Computed values

Formula, System, Functional, Bader charge on Mg for defect charge state q = 0 [e]
rock-salt PbSe, Mg dopant on a Pb site, r²SCAN+rVV10, 1.67